How well do first-principles methods describe Nb4VSe8 (P63/mmc)?

Lattice constant c
- calculated, GGA-PBEsol: 12.57 Å
- calculated, r²SCAN: 12.82 Å
- lab: 12.66 Å (Co1/4NbSe2 type, powder)